Simulation summary

DFT (r2SCAN) run on SrCu3Si (P4/nmm, no. 129) finished: average Bader charge of Sr = 1.37 e, average Bader charge of Cu = -0.33 e, average Bader charge of Si = -0.39 e
r²SCAN+rVV10 run on ordered Cs1.5Rb0.5Te (P-4m2, no. 115) finished: nearest-neighbour bond length d(Cs–Te) = 3.77 Å, nearest-neighbour bond length d(Rb–Te) = 3.77 Å
DFT (r2SCAN) run on Co2As (P-62m) finished: (ρλ)_max (worst transport axis) = 80.9 ×10⁻¹⁶ Ω m², transport spin polarisation = 57 %
DFT (r2SCAN) run on HfTi2Rh (P4/mmm, no. 123) finished: Vzz(Hf) = 11.2 ×10²¹ V/m², Hf quadrupolar asymmetry parameter ηQ = 0.00, absolute value of eQV_zz/h at the hafnium nucleus = 912 MHz, highest Hf NQR frequency = 196 MHz, Vzz(Ti) = 0.51 ×10²¹ V/m², Ti quadrupolar asymmetry parameter ηQ = 0.00
DFT (r2SCAN) run on UB12H12 (P31c, no. 159) finished: B0 = 27 GPa
DFT (r2SCAN) run on Ca2Rh5InB2 (P4/mbm, no. 127) finished: 3d-projected local density of states at the Fermi level per eV per calcium atom = 0.13, 4d-projected local density of states at the Fermi level per eV per rhodium atom = 0.35, 5s-projected local density of states at the Fermi level per eV per indium atom = 0.013, 5p-projected local density of states at the Fermi level per eV per indium atom = 0.28, 2p-projected local density of states at the Fermi level per eV per boron atom = 0.22
DFT (r2SCAN) run on ZrW2 (Fd-3m) finished: avg. Bader vol. (Zr) = 14.3 Å^3, avg. Bader vol. (W) = 20.6 Å^3
DFT (r2SCAN) run on LaCuP2 (P4/nmm) finished: (ρλ)_max (worst transport axis) = 486 ×10⁻¹⁶ Ω m²
DFT (r2SCAN) run on SrPuO2Cl (P21/m, no. 11) finished: hole effective density of states (Nv) at 300 K = 2.5e+21 per cm³, VB1–VB2 splitting in the spin channel of the VBM = 0.00 eV
DFT (r2SCAN) run on Ti3Ir4In (P4/mmm) finished: absorption cross section per particle volume (C_abs/V) for a small sphere immersed in water, 400 to 700 nm = 7.9 μm²/μm³, absorption cross section per particle volume (C_abs/V) for a small sphere immersed in water, 700 to 1350 nm = 4.0 μm²/μm³
DFT (r2SCAN) run on Ag2SeO4 (Fddd, no. 70) finished: shear elastic modulus = 7.8 GPa, Young's modulus = 22.6 GPa, Poisson ratio = 0.44, mass density = 5.77 g/cc, bulk modulus (K) = 58.7 GPa, universal anisotropy = 4.1
DFT (r2SCAN) run on Ba2RuIrGa6 (Fm-3m) finished: B0 = 84 GPa
DFT (r2SCAN) run on SrAlRuO6 (P312, no. 149) finished: AFM ordering temperature (TN) = 33 K, magnetic transition temperature (MFA) = 46 K, Curie–Weiss temperature = 4.2 K, magnon bandwidth = 30 meV, highest magnon speed = 8.8 km/s, smallest spin wave velocity = 6.0 km/s
DFT (r2SCAN) run on V6PtAs (Pm-3) finished: average Bader charge of V = 0.64 e, average Bader charge of Pt = -2.33 e, average Bader charge of As = -1.52 e
DFT (r2SCAN) run on ZrTa2AlC2 (P63/mmc, no. 194) finished: R(450 nm) = 47 %, R(550 nm) = 49 %, R(633 nm) = 51 %, R(650 nm) = 53 %
DFT (r2SCAN) run on Ba4HfIr3O12 (R-3m, no. 166), 193Ir Mössbauer spectroscopy finished: site-averaged isomer shift δIS (rel. to Ir metal) = -0.93 mm/s
r²SCAN+rVV10 run on Ag3TeS3I (R3m, no. 160) finished: me* in the ab plane = 0.25 mₑ, electron effective mass along c = 0.41 mₑ
DFT (r2SCAN) run on Mn7ZnN2 (P4/mmm, no. 123) finished: log-log slope of magnetic moment versus volume = 0.76, bulk modulus (K) = 133 GPa
DFT (r2SCAN) run on NaLi2RuH5 (Immm, no. 71) finished: average volume per atom = 9 Å^3/atom
DFT (r2SCAN) run on Na2Cd2TeO6 (C2/m, no. 12) finished: C46 = -6.3 GPa
DFT (r2SCAN) run on Cr3Ge (Pm-3n, no. 223) (remark: metallic, and in good metals electrons carry most of the heat) finished: K/G = 0.70, longitudinal sound velocity vL = 5.37 km/s, shear sound velocity = 3.76 km/s, Debye sound velocity vD = 4.08 km/s, Debye temperature = 520 K, minimal lattice thermal conductivity (k_min) = 1.3 W/(m K)
DFT (r2SCAN) run on V6PdSi (Pm-3, no. 200) finished: average volume per atom = 13 Å^3/atom
DFT (r2SCAN) run on Ca5MgGa4 (P4/mmm, no. 123) finished: nearest-neighbour bond length d(Ca–Ga) = 3.13 Å, nearest-neighbour bond length d(Ca–Mg) = 3.45 Å
DFT (r2SCAN) run on BaPtAl9 (P63/mmc, no. 194) finished: (ρλ)_max (worst transport axis) = 29.5 ×10⁻¹⁶ Ω m²